Task: estimate the r²SCAN+rVV10 result for In4SnS4 (space group Pa-3).
Answer: V_zz at the Sn nucleus -0.112 ×10²¹ V/m² and η of the EFG at Sn 0.00

Task: estimate the DFT (r2SCAN) result for V6InGa (space group Pm-3).
Answer: elastic stiffness constant C11 216 GPa, elastic stiffness constant C12 74.3 GPa and elastic stiffness constant C44 55.4 GPa

Q: What does r²SCAN shifted to the HSE06 gap give for Li4Ba3Si2N6 (space group C2/m)?
A: The n (λ = 589 nm, E at 38° to c) is 2.28, the refractive index at 589 nm for light polarized at 39° to a is 2.41 and the n_b(589 nm) is 2.47.

Q: What does DFT (r2SCAN) give for tetragonal RbNaTcO4 (space group I-4)?
A: The saturation magnetization is 0.071 T.

Q: What does DFT (r2SCAN) give for triclinic PrB2O4Cl (space group P-1)?
A: The elastic stiffness constant C11 is 241 GPa, the elastic stiffness constant C12 is 69.2 GPa, the elastic stiffness constant C13 is 24.3 GPa, the elastic stiffness constant C22 is 196 GPa, the elastic stiffness constant C23 is 34.0 GPa and the elastic stiffness constant C33 is 112 GPa.

Task: estimate the r²SCAN+rVV10 result for Cu2MoS4 (space group P-42m).
Answer: elastic stiffness constant C11 123 GPa, elastic stiffness constant C12 14.0 GPa, elastic stiffness constant C13 8.7 GPa, elastic stiffness constant C33 28.3 GPa, elastic stiffness constant C44 9.5 GPa and elastic stiffness constant C66 21.2 GPa

Task: estimate the r²SCAN+rVV10 result for orthorhombic Ba2OTe (space group Cmcm).
Answer: density-of-states mass of conduction electrons 0.57 m_e, effective density of states for electrons at T = 300 K 1.1e+19 per cm³, splitting between the lowest and second-lowest conduction bands 0.30 eV, effective mass of a hole (m*_h) 0.59 m_e, density of states effective mass of holes 1.3 m_e and N_v at 300 K 3.8e+19 per cm³

Task: estimate the DFT (r2SCAN) result for rhombohedral Li4PmDy3Se8 (space group R-3m).
Answer: energy spacing of the two uppermost valence bands 0.05 eV